DFT results

crystal & space group & case & theory & lowest optical phonon at the zone centre (negative if imaginary) [cm⁻¹] \\
\hline
cubic CaO₃Si perovskite & Pm3̄m & +1% strain applied along the [001] axis & HSE06 & 221.8 \\
AuCu₂Zn & P4/mmm & - & HSE06 & 106.6 \\